clean InN(0001) with a 2×2 In-adatom reconstruction, reaction SiH4(g) → SiH3* + H* (dissociative adsorption; SiH3 goes to the In adatom and H to the In rest atom) at an adatom and the nearest rest atom (bare In and bare In), 1.30 nm² surface cell
functional: rev-vdW-DF2//r2SCAN+rVV10
remark: not checked against measurements; its electronic state is in doubt; other bonds change too
energy change on going from the separated reactants to the product: -0.55 eV

isolated neutral Ne–Si atom pair, state: lowest found, ratio: interaction energy / unscreened nuclear repulsion energy
functional: scalar-relativistic r2SCAN
remark: not checked against measurements
ratio of the interatomic potential to the unscreened nuclear Coulomb repulsion at 1.4 Å: 0.00344
ratio of the interatomic potential to the unscreened nuclear Coulomb repulsion at 1.5 Å: 0.00249
ratio of the interatomic potential to the unscreened nuclear Coulomb repulsion at 1.6 Å: 0.00183
ratio of the interatomic potential to the unscreened nuclear Coulomb repulsion at 1.8 Å: 0.00101
ratio of the interatomic potential to the unscreened nuclear Coulomb repulsion at 2 Å: 0.000545
ratio of the interatomic potential to the unscreened nuclear Coulomb repulsion at 2.2 Å: 0.000276

short-circuited MoN(0001)/Pca2_1-Hf₀.₅Zr₀.₅O₂(111)/MoN(0001) heterostructure with each electrode terminated by its Mo plane, 6 cation layers, ordered cation arrangement, NiAs-type MoN pseudomorphic to the film, single ferroelectric domain, abrupt junctions, P relative to centrosymmetric cubic fluorite
functional: r2SCAN+rVV10
remark: the same calculation in HSE06 missed its lab check; the electrode is strained by up to 5.4%
electron injection barrier at the electrode from which the polarization points away: 1.42 eV
EC − EF at the interface that the polarisation points towards: 1.15 eV
hole injection barrier at the electrode from which the polarization points away: 3.17 eV
hole SBH at the interface on the head side of the polarization vector: 3.43 eV

the gas-phase dissociative ionization e⁻ + Ta(NH2)2 → Ta(NH2) + NH2⁺ + 2 e⁻
functional: ωB97M-V//ωB97X-D3(BJ)
remark: not checked against measurements
thermodynamic energy threshold E_thr at 0 K: 15.49 eV

amorphous oxide with a metal composition of In:Ga:Zn = 2:1:2, In atom (neighbours O at 2.10, 2.10, 2.11, 2.17 and 2.32 Å; nearest metal Zn at 3.08 Å; 5.3 Å from the defect) at an O vacancy (charge +1; the missing O was bonded to 3 In; nearest metals In at 2.1 Å, In at 2.2 Å, In at 2.6 Å, In at 3.3 Å and Zn at 3.5 Å)
functional: LAK on r2SCAN geometries
remark: not checked against measurements; a learned potential made the glass; the isotropic part lacks core polarization; this form is never the stable one in HSE06
¹¹⁵In hyperfine tensor average (Axx + Ayy + Azz)/3: 46.5 MHz
A_min(¹¹⁵In) (hyperfine principal value of smallest magnitude): 45.8 MHz
principal value of A(¹¹⁵In) with the second-largest magnitude: 45.9 MHz
largest-magnitude eigenvalue of the In-115 hyperfine matrix: 47.8 MHz

amorphous InGaZnO4, O atom (bonded to 1 In, 1 Ga and 2 Zn; 2.47 Å from the defect) at an O vacancy holding one H (charge -1; as H on metal; the missing O was bonded to 3 In and 1 Zn; nearest metals Zn at 1.7 Å, In at 2.0 Å, In at 2.3 Å, In at 2.3 Å and Zn at 3.0 Å)
functional: r²SCAN
remark: such values missed their lab check; a learned potential made the glass; it may ionize in a larger cell; metals trap two of the electrons, and in HSE06 such forms are almost never as stable as charge +1
C_Q (e²qQ/h) of ¹⁷O: 3.91 MHz
asymmetry parameter of the nuclear quadrupole interaction: 0.32

N dangling bond (backed by two Si) near the interface of Si₂N₂O on Si(001), a-Si₂N₂O, 4.7 Å from interface 2, EF at Si VBM, chemical potential from the H₂ molecule
functional: HSE06
remark: one site in one model; not checked against measurements
formation energy relative to the H-passivated site (q = 0): 2.86 eV
formation energy relative to the H-passivated site (q = -1): 2.53 eV

SiMe3(NHSiMe3) adsorbed on bare W(110), coverage 0.88 per nm², reacted: split into Si2C5H16N (on W) and CH3 (on W), 1 Si-C bond opened
functional: vdW-DF2
remark: the same calculation in r2SCAN+rVV10 missed its lab check; other products may be lower
reaction energy for chemisorption from the gas, with reaction at the surface (negative = exothermic): -1.11 eV

Ga-substituted Al₀.₆₇Sc₀.₃₃N in the rocksalt structure (Ga cation-site fraction 8.33%), zero stress, one Al₂₈Sc₁₆Ga₄N₄₈ special quasirandom structure (SQS)
functional: PBEsol
a: 4.225 Å

gas-phase reaction WF6 + cyclo[OSiH2OSiH2] → W(OSiH2OSiH2F)F5, second reactant: a molecular model of a siloxane ring of two Si; surface modeled: silica
functional: transition-state theory with Eckart tunneling on PW6B95-D3(BJ)//ωB97X-D3(BJ)
remark: not checked against measurements; overstated, as the saddle lies below the reactants
log10 of the high-pressure-limit rate constant (cm³ molecule⁻¹ s⁻¹) at 100 °C: -13.6
log10 of the high-pressure-limit rate constant (cm³ molecule⁻¹ s⁻¹) at 200 °C: -13.7
log10 of the high-pressure-limit rate constant (cm³ molecule⁻¹ s⁻¹) at 300 °C: -13.8
log10 of the high-pressure-limit rate constant (cm³ molecule⁻¹ s⁻¹) at 400 °C: -13.9

bare α-quartz SiO2(0001), closed by siloxane bridges, gain peak (mostly the rock of CH3 bonded to N; the highest in wavenumber of 3 such) in the infrared difference spectrum (after less before, reacting groups only, field normal to the surface, 20 cm-1 line width) of the step Hf(NEtMe)4 → Hf(NEtMe)3* + NEtMe*, cell area 1.4 nm²
functional: r2SCAN+rVV10
remark: such values missed their lab check in r2SCAN+rVV10; the product may have lower forms
harmonic vibrational frequency: 1230 cm-1

Al at the Σ7(321)[1̄11] symmetric tilt GB in fcc Cu, substituted for Cu, areal solute concentration 4.18 atoms/nm²
functional: r²SCAN
min. Al-Cu interatomic distance, d_min: 2.49 Å
aluminum solute charge by Bader partitioning: 1.52 e
additional expansion perpendicular to the boundary plane vs. the clean boundary: 0.06 Å

Mo growth on Mo(110) by thermal ALD, half-cycle A: MoOF₄, half-cycle B: B₂H₆, doses: 10 Pa for 2 s then 100 Pa for 10 s, with 5 s purges
functional: a mean-field microkinetic model on RPBE//rev-vdW-DF2 (worse than guessing on published processes)
remark: this model missed its lab check; saturation is unsure, as dense layers rebuild the surface; no growth of Mo, with solid MoB2 favoured; that may be false, as this functional puts deposition too far uphill
net growth per cycle of molybdenum at a deposition temperature of 100 °C: 0.00 atoms/nm²

hydroxylated m-ZrO₂(1̄11), bridging OH coverage 4.5 nm⁻², reaction [C4H9S]* + Hf(NMe2)4 → NMe2* + [C4H9S]Hf(NMe2)3 (Hf(NMe2)4 = tetrakis(dimethylamido)hafnium) at a full inhibitor layer of butanethiol (bound by BuSH + OH* → C4H9S* + H2O; 3.0 per nm²), 1.33 nm² slab cell, gas phase at 10 Pa
functional: transition-state theory on HSE06-D3(BJ)//r2SCAN+rVV10
remark: not checked against measurements; in the adsorbed product the ligand only bridges to the surface; with estimated vibrations
Arrhenius activation energy for desorption of the gaseous product at 250 °C: 1.44 eV
log10 k_des (k_des in s⁻¹) for the gaseous product at 250 °C: 10.6

gas-phase dissociative ionization e⁻ + Ta(O)Me2 → TaMe2 + O⁺ + 2 e⁻
functional: PBE0-D3(BJ)//ωB97X-D3(BJ)
remark: not checked against measurements
thermodynamic energy threshold E_thr at 0 K: 22.03 eV

Hf in place of one Ir atom in the top plane of the Ir(100) surface
functional: rev-vdW-DF2
remark: the real surface reconstructs, unlike this one
vertical position of Hf above the clean surface's outermost atoms: 0.31 Å
distance of Hf from the ideal lattice position: 0.31 Å
distance from the hafnium atom to its nearest iridium neighbor: 2.80 Å
Bader net atomic charge Q(Hf): 1.58 e
largest shift in a host atom's position: 0.05 Å

bare Ru(0001), reaction Hf(NMe2)4 → C8H23HfN4* + H* (by C-H scission; Hf(NMe2)4 = tetrakis(dimethylamido)hafnium) at a full inhibitor layer of 2,2,6,6-tetramethyl-3,5-heptanedione (enol) (bound by Hthd → C11H19O2* + ½ H2; 1.9 per nm²), 1.57 nm² cell
functional: r2SCAN+rVV10
reacting C-H distance at the transition state: 1.74 Å
reacting H-Ru distance at the transition state: 1.80 Å
reacting C-Ru distance at the transition state: 3.42 Å

aqueous [In(C5H7NO4)(H2O)3]⁺, distorted octahedral, singlet, ligand bound by 1 amine N and 2 carboxyl O; ligand, in any protonation state: L-glutamate
functional: ωB97M-V/SMD//B3LYP-D4 with no outer waters
HOMO energy: -10.145 eV
E_LUMO (possibly a diffuse state): 0.142 eV
solvation energy ΔE_solv in implicit solvent: -525.2 kJ mol⁻¹
dipole moment relative to the centre of mass: 22.45 D

monoclinic HfO2 (space group P21/c), Si on Hf's site next to interstitial N, charge +1, C1 symmetry, atom: the defect's N, with 2 O, 1 Si and 2 Hf as neighbours
functional: r²SCAN
highest single-atom vibrational wavenumber with all other atoms frozen: 823 cm-1
Einstein wavenumber along the intermediate principal axis (all other atoms fixed): 639 cm-1
lowest principal Einstein frequency of the atom with the rest of the lattice held fixed: 571 cm-1

amorphous In-Ga-Zn oxide (In:Ga:Zn = 2:2:1), O atom (bonded to 2 Ga and 1 Zn at 1.82 to 1.94 Å), defect-free, quenched sample 7
functional: r2SCAN with semicore states
remark: such values missed their lab check; a learned potential made the glass; the sign means little, as η is near 1
C_Q (e²qQ/h) of ¹⁷O: 3.82 MHz

tetragonal PbTiO₃, In replacing Ti (In_{Ti})
functional: DD-RSH-CAM
remark: this method missed its lab check on levels
full width at half maximum of the emission band at room temperature for electron capture at charge 0: 0.57 eV

CH₃Cl adsorbed on the Si-terminated TiSi(210) surface (b < c < a)
functional: optB88-vdW//rev-vdW-DF2
remark: the same calculation in rev-vdW-DF2 missed its lab check
ΔE_ads (negative for stable adsorption): -0.77 eV
E_form (ref. CH₄(g), HCl(g), H₂(g)): 0.06 eV

isolated neutral Fe–Zr atom pair, lowest-energy state found, classical scattering from the repulsive branch, Fe incident on Zr at rest, as a function of laboratory energy
functional: scalar-relativistic r2SCAN
remark: not checked against measurements
nuclear stopping cross section at 161 eV: 266 eV Å²
nuclear stopping cross section at 484 eV: 526 eV Å²
nuclear stopping cross section at 1612 eV: 1020 eV Å²
nuclear stopping cross section at 4837 eV: 1590 eV Å²

4-layer stack of InSe in AbbA CaaC AccA CbbC stacking, sites labeled bottom to top, uppercase for anions and lowercase for cations
functional: rev-vdW-DF2
remark: not checked against measurements
van der Waals gap between the facing atomic planes of layers 1 and 2 from the bottom: 3.006 Å
van der Waals gap between the facing atomic planes of layers 2 and 3 from the bottom: 3.075 Å
van der Waals gap between the facing atomic planes of layers 3 and 4 from the bottom: 3.006 Å